DFT results

gas-phase dissociative electron attachment e⁻ + 1,2,4,5-C6H2F4 → C6H2F3⁻ (SMILES Fc1[c]cc(F)c(F)c1) + F, parent molecule: 1,2,4,5-tetrafluorobenzene by B2GP-PLYP-D3(BJ)//ωB97X-D3(BJ) (remark: not checked against measurements) => thermodynamic threshold energy at 0 K 3.10 eV
amorphous In-Ga-Zn oxide (In:Ga:Zn = 2:1:1), metal atom (of those within 4 Å) whose 1s level changes most at interstitial H (charge +1) by LAK ΔSCF on r2SCAN geometries (remark: not checked against measurements; a learned potential made the glass; without the cell's charged background, about 0.2 eV higher per unit of positive charge; some sites aren't minima in HSE06; some sites include a lasting rearrangement of the glass) => average Zn 2p binding energy shift for 6 sites occupied by Zn, with respect to the Zn average in the defect-free film 0.28 eV, minimum Zn 2p core-level shift (CLS) across 6 Zn sites, referenced to the mean Zn binding energy in the defect-free film 0.09 eV, highest zinc 2p binding-energy shift among the 6 sites occupied by zinc, with that element's mean in the defect-free film taken as zero 0.68 eV
interstitial F in amorphous In-Ga-Zn oxide (In:Ga:Zn = 5:1:3), at a site where it rests at charge -1 as a fluoride ion, with F bonded to Zn at 2.02 Å, In at 2.33 Å, In at 2.38 Å, Fermi level at the conduction band minimum, against ½F2 by r2SCAN (remark: a learned potential made the glass; not checked against measurements; one site in one model) => charged-state formation energy (q = -1) -2.93 eV
diamond cubic Si (Fd3̄m), Y substitutional (YSi), charge +1, Y relaxed off the site, no free-carrier scattering, 1e20 defects/cm³, 300 K, relaxation-time approximation by HSE06 (partly with r2SCAN force constants) + T-matrix and Boltzmann transport (remark: the same calculation in r2SCAN missed its lab check on dopants that give free carriers; rough, as its electronic state depends on the k-points) => frequency below which phonons contribute 50% of κL 1.0 THz, phonon mean free path at 50% cumulative thermal conductivity 2500 nm
loss of one H atom from adsorbed CH₃NHCH₂ to the Cu(111) surface, leaving CH₃NHCH* and H* by optB88-vdW//rev-vdW-DF2 (remark: the same calculation in rev-vdW-DF2 missed its lab check) => energy barrier for the surface reaction from the adsorbed initial state 1.09 eV
clean ruthenium (0001) surface, reaction [C6H13S]* + Ru(EtCp)2 → EtCp* + [C6H13S]Ru(EtCp) (Ru(EtCp)2 = bis(ethylcyclopentadienyl)ruthenium) at a full inhibitor layer of hexanethiol (bound by HexSH → C6H13S* + ½ H2; 5.7 per nm²), 1.57 nm² cell, gas at 10 Pa by transition-state theory on optB88-vdW//r2SCAN+rVV10 (remark: not checked against measurements; an inhibitor lifts off the surface, over an unknown barrier; from a constrained structure, not a true saddle; the final products' energy is unknown; with estimated vibrations) => log10 of net reaction events per site per second at 150 °C, disregarding competing reactions -78.1, log10 of net reaction events per site per second at 250 °C, disregarding competing reactions -63.5, log10 of net reaction events per site per second at 350 °C, disregarding competing reactions -53.5
bare CoSi2(111), ending in a Si-Co-Si trilayer, surface Si atom (bonded to 3 Co and 2 Si, and to Cl and Zr of the adsorbate; level with the adsorbate-free surface's top heavy atom; one of 2 alike) beside intact adsorbed ZrCl4, coverage 0.91 per nm² by r2SCAN ΔSCF on r2SCAN+rVV10 geometries (remark: its lab check passed, but had no case like this; at best metastable, as a reacted form is lower) => Fermi-referenced Si 2p3/2 XPS binding energy calibrated to a single measured peak 99.44 eV, Si 2p3/2 chemical shift referenced to the substrate's own Si 2p3/2 line 0.05 eV, initial-state part of BE(Si 2p3/2) − BE(substrate Si 2p3/2) 0.14 eV, core-hole screening contribution to the Si 2p3/2 BE shift relative to the substrate signal -0.09 eV
amorphous InGaZnO₄ cooled from the melt at 3 K/ps, hydroxyl's O at interstitial H (charge +1) by HSE06 on r2SCAN geometries (remark: such values missed their lab check; a learned potential made the glass; some sites include a lasting rearrangement of the glass) => size of the quadrupole coupling C_Q of ¹⁷O (mean over the 3 sites where it's bonded to 1 In, 1 Ga and 1 Zn) 5.42 MHz, ¹⁷O C_Q magnitude (mean of the 3 sites with 1 In and 1 Zn neighbors) 5.50 MHz, ¹⁷O C_Q magnitude (mean of the 4 sites with 1 In and 2 Zn neighbors) 4.71 MHz